PBEsol gives CsNa2S4Ta(100) [I-42m] (thickness t = 7.2 Å) a surface energy of 0.20 J/m². PET-OMat-S (machine-learned potential) gives the (11-20) surface of MoN2 [P-6m2] (8.7 Å film) a surface energy of 2.50 J/m². r2SCAN predicts that IrRu3(11-20) [P-6m2] (thickness t = 8.1 Å) has a surface energy of 3.64 J/m². PET-OMat-S (machine-learned potential) gives the (10-10) surface of Zr3IrGa5 [P-62m] (11.5 Å film) a surface energy of 1.36 J/m². HSE06 gives the (100) surface of Pt5Cu [C2/m] (11.6 Å film) (remark: doubtful: it includes the strain energy of another functional's geometry) a surface energy of 1.92 J/m². r²SCAN+rVV10 predicts that Rh4Sc2SnZn(10-10) [R-3m] (thickness t = 3.8 Å) has a surface energy of 2.14 J/m². HSE06 gives the (100) surface of LaRuIrB2 [I-4m2] (5.9 Å film) (remark: doubtful: it includes the strain energy of another functional's geometry) a surface energy of 2.32 J/m². EAM (force field) gives the (001) surface of PdAg2 [Pnma] (13.6 Å film) a surface energy of 1.15 J/m². r2SCAN predicts that Pt3SSe3Te2(010) [Cm] (thickness t = 3.9 Å) (remark: doubtful: it includes the strain energy of another functional's geometry) has a surface energy of 0.45 J/m². r2SCAN predicts that Ca4Mg(110) [I4/m] (thickness t = 20.3 Å) has a surface energy of 0.54 J/m². SevenNet-l3i5 (machine-learned potential) gives BaBi3Pt(010) [Pmn21] (thickness t = 19.6 Å) a surface energy of 0.16 J/m². HSEsol predicts that CHf2N2Nb(110) [I4mm] (thickness t = 11.2 Å) (remark: doubtful: it includes the strain energy of another functional's geometry) has a surface energy of 1.72 J/m². r2SCAN gives Br3RbV(10-10) [P63/mmc] (thickness t = 6.3 Å) a surface energy of 0.10 J/m². r²SCAN+rVV10 predicts that AgCoZr4(101) [P4/mcc] (thickness t = 4.1 Å) has a surface energy of 1.89 J/m². PBEsol predicts that Co4FeNi8(100) [C2/m] (thickness t = 11.6 Å) has a surface energy of 2.96 J/m². PBEsol gives SiTi2Zn5(100) [Pbam] (thickness t = 8.2 Å) a surface energy of 2.05 J/m². PBEsol predicts that C2SbSc4Te(11-20) [P-6m2] (thickness t = 8.6 Å) has a surface energy of 1.38 J/m². mBEEF gives the (111) facet of radium difluoride (RaF2) [Fm-3m] (thickness t = 11.0 Å) (remark: doubtful: it includes the strain energy of another functional's geometry) a surface energy of 0.31 J/m². PBEsol predicts that CN3Nb2Ti2(110) [P4/mmm] (thickness t = 8.6 Å) has a surface energy of 1.54 J/m². optB88-vdW predicts that CaIrLa2(11-20) [R-3m] (thickness t = 4.1 Å) (remark: doubtful: it includes the strain energy of another functional's geometry) has a surface energy of 1.06 J/m². r2SCAN gives AuCuSn2(11-20) [R-3] (thickness t = 7.3 Å) a surface energy of 0.75 J/m². HISS gives the (100) surface of SrAgCu [I-4m2] (6.4 Å film) (remark: doubtful: it includes the strain energy of another functional's geometry) a surface energy of 0.71 J/m². PET-MAD-S 1.6 (machine-learned potential) predicts that MoTa(110) [P4mm] (thickness t = 9.0 Å) has a surface energy of 2.90 J/m². PBEsol gives As2Pd7Sc(100) [I4/mmm] (thickness t = 6.0 Å) a surface energy of 1.45 J/m².